Q: What does HSE06 give for ordered Ba0.5Sr0.5BF5 (Imm2) (remark: doubtful: the cell and its end members may not have kept one structure)?
A: The excess enthalpy over a mechanical mixture of Amm2 BaBF5 and Amm2 SrBF5 is 1.490 meV/atom.